Calculated properties

YbAu2Si2 (I4/mmm), (100) surface, 4.3 Å film by r²SCAN => surface energy 1.1 J/m2
BaCaCdPAs (100) (Cmc2<sub>1</sub>), 8.7 Å slab by BEEF-vdW => electron affinity 3.2 eV
Ti5Cu3 (P4/mmm), Nb substituting for Ti (site 2 of 3), 1 in 20 by GGA-PBEsol => density of states within about 0.4 eV of the Fermi level 0.957 states/eV per atom
Ba<sub>2</sub>Pt<sub>3</sub>ZnSi<sub>4</sub> (C222) by r²SCAN => lattice constant a 6.229 Å, lattice constant b 6.235 Å, lattice constant c 10.17 Å
Sr<sub>2</sub>YScAg<sub>2</sub>S<sub>2</sub>Se<sub>4</sub> (C2/m) by GGA-PBEsol => formation energy -1.5 eV/atom
PdF3 (P321), (10-10) surface, 6.3 Å film by r²SCAN+SOC (remark: doubtful: it includes the strain energy of another functional's geometry) => surface energy 0.4 J/m2
Fe5Rh3 (Im-3m) by PBEsol+DMFT => calculated band gap 0.0 eV
PdZnIn4 (P4/mmm), (101) surface, 3.7 Å film by EV93 (remark: doubtful) => work function 3.5 eV
ordered Hg<sub>0.5</sub>Mg<sub>0.5</sub>Se (I-42d) by HSE => calculated band gap 1.7 eV
Pb8Se3Te5 (P-4m2), neutral Te vacancy (site 4 of 4), 32-atom cell by GGA-PBEsol => calculated gap between filled and empty levels 0.000 eV
SrRuNiO6 (P312) by HSE => calculated band gap 0.0 eV
SrBi<sub>2</sub>HfO<sub>6</sub> (R3) by r²SCAN => calculated band gap 3.5 eV
ordered InP<sub>0.5</sub>Sb<sub>0.5</sub> (100) (Ima2), 10.9 Å slab by HSE => electron affinity 3.9 eV
Ti<sub>5</sub>P<sub>3</sub> (P6<sub>3</sub>/mcm), V<sub>Ti</sub><sup>0</sup> center (8-fold site), 32 atoms/cell by HSE => density of states within about 0.4 eV of the Fermi level 0.613 states/eV per atom
Sr<sub>3</sub>CaPd<sub>4</sub>Ag<sub>4</sub> (Pmm2) by PET-OMat-S (machine-learned potential) => volume 22 Å³/atom
YPtSn (P31m), La substituting for Y, 1 in 9 by r²SCAN+SOC => density of states within about 0.4 eV of the Fermi level 0.313 states/eV per atom
MoRu<sub>2</sub>Al (P4/mmm) by PET-OMat-S (machine-learned potential) => formation energy -0.4 eV/atom
Y2CI2 (P-3m1), sheet, 1 layer by HSE12s+SOC => calculated band gap 0.9 eV
Pt<sub>2</sub>ZnGe<sub>2</sub> (11-20) (P-3m1), 8.6 Å slab by LDA => work function 4.8 eV
SnSTe (R3m), Sn<sub>Te</sub><sup>0</sup> center (3-fold site), 24 atoms/cell by HSE => density of states within about 0.4 eV of the Fermi level 0.260 states/eV per atom
Zr<sub>2</sub>TiC<sub>3</sub> (I4/mmm), V<sub>Ti</sub><sup>0</sup> center, 30-atom simulation cell, with respect to the elemental phases by r²SCAN+SOC (remark: doubtful: it includes the strain energy of another functional's geometry) => formation energy 8.7 eV
Ba3Fe2O5Br2 (I213), N substituting for O (4-fold site), 1 in 10 by PBEsol+SOC (remark: not the ground state) => net spin moment of the cell 14.98 μB, largest spin moment on one atom 3.709 μB, largest orbital moment on one atom, in size 0.038 μB
ScInCrF<sub>6</sub> (100) (C2), 8.7 Å slab by HSE => largest spin moment on one atom 3.232 μB
YRhNiB<sub>2</sub>C (I-4m2) by r²SCAN => lattice constant a 3.609 Å, lattice constant c 10.55 Å